Simulation summary

At the ωB97M-V/C-PCM//B3LYP-D4 level, the aqueous cleavage of the B-N bond of B(OH)2-NHBH2 (a cluster model of boron nitride) by HF2⁻ (associative attack at 1 molar etchant, with 3 more water molecules included explicitly) (remark: this method missed its lab check; in ωB97M-V/SMD it lies below a neighboring minimum, so is no barrier from that side) shows a Gibbs free energy of TS3 (B-N bond cleavage) relative to the separated reactants at 25 °C of 60.1 kJ/mol.
According to r2SCAN+rVV10, butanethiol adsorbed on hydroxylated rutile SnO2(110), with 4.7 terminal OH and 4.7 bridging OH per nm² (1.29 nm² periodic slab model) (remark: not checked against measurements; sensitive to the slab's thickness) has an E_ads of the molecule (negative = bound) of -0.67 eV.
According to LAK on r2SCAN geometries, an O atom (bonded to 3 In and 1 Zn at 1.92 to 2.21 Å) in amorphous InGaZnO_x (In/Ga/Zn molar ratio 1/1/4) (defect-free quenched configuration #2) (remark: such values missed their lab check; a learned potential made the glass) has an electric quadrupole coupling constant C_Q of the O-17 nucleus of 2.31 MHz.
According to B2GP-PLYP-D3(BJ)//ωB97X-D3(BJ), Cl⁻ production by DEA to gas-phase GeHFCl2 with GeHFCl as the neutral fragment (remark: not checked against measurements) has a thermochemical onset at 0 K of 0.51 eV.
At the r2SCAN+rVV10 with HSE06 band edges level, a Ti interstitial (Ti(i)) in tungstenite (tungsten(IV) sulfide) in P63/mmc (remark: a lower state may be missing) shows an E_ZPL (hole capture, initial charge +1) of 0.89 eV, a relaxation energy for hole capture in charge state +1 of 0.08 eV, a mean phonon energy of the q → q + 1 hole-capture transition with q = +1 of 33 meV, a S (Huang–Rhys, lower bound) for h⁺ capture at q = +1 of 2.4, a classical hole capture barrier (q = +1) of 2.03 eV and an emission linewidth at 300 K for hole capture by the +1 charge state of 0.16 eV.
At the HSE06 on r2SCAN geometries level, an In atom (neighbours O at 2.10, 2.12, 2.18, 2.20, 2.26 and 2.38 Å; nearest metal Ga at 2.95 Å; 4.54 Å from the defect) at an O vacancy holding one H (charge 0; as H on metal; the missing O was bonded to 3 Ga; nearest metals Ga at 1.7 Å, Ga at 1.8 Å, Ga at 2.2 Å, Ga at 3.4 Å and Ga at 3.5 Å) in amorphous In-Ga oxide (In:Ga = 1:5) (remark: not checked against measurements; a learned potential made the glass; it may ionize in a larger cell; this method's Ga and In couplings were 30 to 70% too small in two measured radicals; the isotropic part lacks core polarization; this form is never the stable one in HSE06) shows an A_iso(¹¹⁵In) of 87.0 MHz, a ¹¹⁵In HFCC (smallest-magnitude principal component) of 86.0 MHz, a second-strongest principal hyperfine coupling to the indium-115 nucleus of 86.0 MHz and a ¹¹⁵In A-tensor principal value (largest by absolute value) of 88.0 MHz.
According to DFT (LDA), polar orthorhombic (Pca21) HfO2 with Si on 6.25% of the cation sites, with the dopants filling adjacent cation planes in turn, normal to the polar phase's c axis (stress-free, Hf30Si2O64 cell, uniform polarization reversal with the polar and spacer layers swapping roles) (remark: not checked against measurements; another path to the same state is lower) has an energy barrier to polarisation reversal, ΔE_b of 83.9 meV per formula unit.
At the DFT-r2SCAN level, Al on La's site next to interstitial O in hexagonal La2O3 in P-3m1 (in its lowest form at each charge) (remark: the pair may not be bound; not checked against measurements) shows a P_min (q = 0), lowest principal value of the elastic dipole tensor P_ij (P > 0 for expansion) of -13.0 eV, a middle principal value of the elastic dipole tensor P_ij at q = 0 (positive = expands the crystal) of -7.0 eV and a maximum eigenvalue of the elastic dipole tensor P_ij for q = 0 (positive = expansive) of 2.6 eV.